Computed values

The neutral point defect V_Mg (4-fold site) in trigonal CaMg2AsSb (#156) (45-atom cell) was studied in r²SCAN, where its mean outward shift of the defect site's first shell of neighbours equals -0.053 Å and its largest shift of a host atom equals 0.240 Å.
Within r²SCAN, a film, in (11-20) orientation, of LaScSe2 (about 12 Å thick (on the ordered crystal's own axes)) is found to have a work function of 2.54 eV.
The point defect Ir_Zn (site 2 of 2) in orthorhombic Zn3V2O8 (#64) (1 in 6) was studied in DFT-LDA, where its net spin moment of the cell equals 1 μB and its largest spin moment on one atom equals 0.300 μB.
A neutral Pd-on-Ag antisite in La2Pd3AgP4 (P-4m2) (40-atom cell) was studied in r²SCAN, where its density of states within about 0.4 eV of the Fermi level equals 0.323 states/eV per atom.
Within PET-MAD-S 1.6 (machine-learned potential), Zn substituting for Sn (site 1 of 2) in Au4Hf2ZrSn4 (Fmm2) (1 in 12) is found to have a substitution energy of 1.08 eV.
Within MACE-MPA-0 (machine-learned potential), Sr3Au2Sn2Pb2 (Cm) is found to have a shear modulus (Hill average) of 15.04 GPa, a Young's modulus (Hill average) of 39.38 GPa, a highest zone-centre vibration of the computed cell of 140.5 cm⁻¹, an energy of mixing from Sr3Au2Sn4 and Sr3Au2Pb4 in the C2/m structure of 0.722 meV/atom, a Poisson's ratio (Hill average) of 0.309 and a longitudinal speed of sound in a polycrystal of 2.618 km/s.
A (010) slab of monoclinic Cd2HgSeTe2 (#8) (9.0 Å film) was studied in N12-SX, where its calculated band gap equals 1.80 eV.
Within GGA-PBEsol, Mg3HfNi4 (P4/mmm) is found to have a volume of 14.3 Å³ per atom.
Within r2SCAN+SOC, CaAu4Ag2 (I4/mmm) (remark: doubtful: it includes the strain energy of another functional's geometry) is found to have a formation energy of -0.37 eV per atom.
A substitutional zinc impurity at the boron site in NaBTiO4 (I-4, No. 82) (1-in-5 replacement) was studied in GGA-PBEsol, where its net spin moment of the cell equals 1 μB and its largest spin moment on one atom equals 0.050 μB.
Within HSE, orthorhombic LaYO3 (#31) is found to have a formation energy of -3.55 eV per atom.
The (001) surface of IrRh8 (I4/mmm) (7.6 Å film) was studied in r²SCAN, where its density of states within about 0.2 eV of the Fermi level equals 1.850 states/eV per atom.